compound, space group, case, functional, remark, result
(011) triclinic TbNaP2S6 surface, No. 2, S termination above Na, r2SCAN, -, surface formation energy 0.1 J m⁻²
orthorhombic Ca2BiO6As, No. 36, vacancy on the As sublattice (VAs), r2SCAN with HSE06 band edges, further charges may be stable, E(-2/-3) - E_VBM 2.17 eV; E_CBM - E(-2/-3) 2.36 eV; E(-3/-5) - E_VBM 2.58 eV; E_CBM - E(-3/-5) 1.95 eV
chalcopyrite MgGeSb2, -, H interstitial (H_i), r2SCAN+rVV10 with HSE06 band edges, -, E(+1/-1) - E_VBM 0.51 eV; E_CBM - E(+1/-1) 0.49 eV
rhombohedral PaH2Cl2, No. 166, -, r2SCAN+rVV10, -, density of states at the Fermi energy including spin-orbit interaction 0.13 per eV per atom
(110) orthorhombic ZnSe2O5 surface, No. 60, O termination above Zn, r2SCAN, -, outward relaxation of surface O atoms relative to the slab center 0.19 Å
MgSO4, Cmcm, Al on Mg's site, HSE06, further charges may be stable, E(+1/0) - E_VBM 6.34 eV; E_CBM - E(+1/0) 1.44 eV
(100) orthorhombic Cd2HgSeS2 surface, No. 36, "HgSe termination above CdS, from the bulk band edges", HSE06, -, ionization potential (IP) 6.3 eV
(010) orthorhombic AgDySe2 surface, No. 19, "Se termination above Se and DyAg, from the bulk band edges", r2SCAN, 4f levels left out, electron affinity 4.4 eV
Al2Te5, C2/m, -, r2SCAN+rVV10, -, E above hull 0.0 meV per atom; atomization energy per atom 3.24 eV per atom; density 5.05 g/cc; energy of formation including the spin-orbit interaction -0.375 eV per atom
(013) orthorhombic Sn2Mg6Ge surface, No. 71, "Mg termination above 2 Mg, from the bulk band edges", HSE06, -, electron affinity 2.9 eV
(100) cubic Laves phase Mo2Hf surface, -, 2 Mo termination above Hf, r2SCAN, -, workfunction 3.7 eV
(31-42) rhombohedral Sr3InB3O9 surface, No. 148, "SrO (out of Sr3B3O5) termination above O, O, Sr2B3O4 (out of Sr3B3O5) and 2 O, from the bulk band edges", r2SCAN, -, ionization potential (IP) 6.0 eV